With HSE06+D3, we obtain for CsSbS2 (P21/c) a computed minimum vertical gap between the valence and conduction bands of 2.83 eV.